DFT results

With DFT (PBEsol), we obtain for Ag₂In(010) (Pnma) (8.4 Å film) a work function of 4.28 eV.